Simulation summary

the titanium molybdenum nitride TiMoN₂ (P6₃/mmc, no. 194) was studied in PBEsol, where its density of states within about 0.4 eV of the Fermi energy equals 0.521 states/eV per atom.

Within SCAN, NbMoSSe3 (P3m1) (remark: doubtful) is found to have a density of states within about 0.4 eV of the Fermi energy of 0.357 states/eV per atom.